First-principles data

| Crystal | Space group | Case | Method | Remark | Result |
|---|---|---|---|---|---|
| AbA-BcB-CaC-BcB stacked 4L WSe<sub>2</sub> | - | site order: bottom to top, uppercase = anion | r²SCAN+rVV10 | not checked against measurements | ⟨φ⟩_2 − ⟨φ⟩_1 (layer averages of the electrostatic potential at the atoms, numbered from the lowest layer) -39.9 mV; number of electrons transferred per unit area from layer 1 to layer 2 above it 1.33 ×10¹² cm⁻²; ⟨φ⟩_3 − ⟨φ⟩_2 (layer averages of the electrostatic potential at the atoms, numbered from the lowest layer) -47.0 mV; number of electrons transferred per unit area from layer 2 to layer 3 above it 1.44 ×10¹² cm⁻²; ⟨φ⟩_4 − ⟨φ⟩_3 (layer averages of the electrostatic potential at the atoms, numbered from the lowest layer) 38.7 mV; number of electrons transferred per unit area from layer 3 to layer 4 above it -1.35 ×10¹² cm⁻² |
| N_O defect in a-In-Ga-Zn-O with a cation ratio of In:Ga:Zn = 2:2:1 | - | O site with Ga–O = 1.93 Å, In–O = 2.09, 2.15 Å and Zn–O = 2.15 Å before defect formation | HSE06 hybrid DFT | a learned potential made the glass; not checked against measurements, and a related check on crystals missed; a single hole may be bound too weakly; one site in one model | effective correlation energy U_eff 0.08 eV |
| W | Im-3m, No. 229 | sulfur hopping between interstitial positions | r²SCAN+rVV10 + harmonic transition-state theory on rescaled r²SCAN geometries and vibrations | not checked against measurements; the barrier differs much at the rougher settings that chose the path; most of the impurity would be trapped at vacancies, so a measured diffusivity would be lower | log10 of the diffusion coefficient in m²/s at 100 °C -10.0; log10 of the diffusion coefficient in m²/s at 400 °C -8.7; log10 of the diffusion coefficient in m²/s at 800 °C -8.1; diffusion activation energy Q (from the slope of the Arrhenius plot at 400 °C) 0.21 eV; base-10 logarithm of the Arrhenius prefactor for diffusion in m²/s at 400 °C -7.1 |
| amorphous TiO2 with 4.1 OH per nm² | - | reaction O-H* + HfCl4 → O-HfCl3* + HCl at a full inhibitor layer of acetylacetone (enol) (bound by Hacac + OH* → C5H7O2* + H2O; 2.0 per nm²), less one molecule per cell,, 1.46 nm² cell, gas at 10 Pa | transition-state theory on ωB97M-V//r²SCAN+rVV10 | not checked against measurements; one patch of a glass that a learned potential made; with estimated vibrations | Arrhenius activation energy referenced to the adsorbed state at 250 °C 0.95 eV; common logarithm of the forward reaction rate coefficient (per second, from the adsorbed state) at 250 °C 3.9; log10 of the reverse rate constant in s⁻¹ at 250 °C 6.4; E<sub>a</sub> for desorption of the gaseous product (Arrhenius, 250 °C) 0.42 eV; log10 of the desorption rate constant of the gaseous product in s⁻¹ at 250 °C 11.7; log10 of the reaction probability at 250 °C 0.0 |
| Si-I | - | substitutional boron impurity next to a substitutional bismuth impurity (B<sub>Si</sub>–Bi<sub>Si</sub>), charge 0, C3v symmetry, local vibrational mode: the only one, 2-fold degenerate | r2SCAN meta-GGA | - | fraction of the mode's kinetic energy localized on the defect's B atom 0.79; largest single-atom fractional contribution to the mode kinetic energy among the 3 Si neighbors 2.07 Å away from the B of the defect 0.07; fraction of the mode's kinetic energy on a Si atom 2.07 Å from the defect's B atom (2nd largest fraction among 3 such atoms) 0.07; squared amplitude of the normalised mass-weighted eigenvector on a Si atom 2.07 Å from the defect B, 3rd largest of 3 such values 0.07 |
| dried a-SiO<sub>2</sub> slab with a free OH coverage of 1.4 nm⁻² and strained Si exposed at the surface | - | O atom (in C3H7O; bonded to C, and to Si of the surface; accepting an H bond from O) of reacted iPrOH (split into C3H7O (on Si) and H (on O)), surface concentration Γ = 0.69 nm⁻² | r²SCAN ΔSCF on r²SCAN+rVV10 geometries | its lab check passed, but had no case like this; one small patch, and a learned potential made the glass; the surface is metastable, as it has a lower form; other products may be lower | O 1s binding energy (referenced to the vacuum level of the adsorbate-free surface, calibrated to one measured line) 538.21 eV; O 1s CLS relative to the substrate component 0.04 eV; O 1s BE shift from the substrate line (initial-state part only) 0.21 eV; O 1s final-state shift vs. the substrate line -0.17 eV |
| CH<sub>2</sub>CCCHCHCHC adsorbate on Rh(211) | - | - | optB88-vdW//rev-vdW-DF2 | the same calculation in rev-vdW-DF2 missed its lab check | formation energy with CH<sub>4</sub>(g) and H<sub>2</sub>(g) as reference states 6.08 eV |
| (10-10)-oriented 180° wall in LiNbO<sub>3</sub> (R3c) | - | X-wall configuration, biaxial strain η = +1% in the plane perpendicular to the spontaneous polarization | r²SCAN+rVV10 | - | domain wall width (2ξ, tanh profile) 2.2 Å |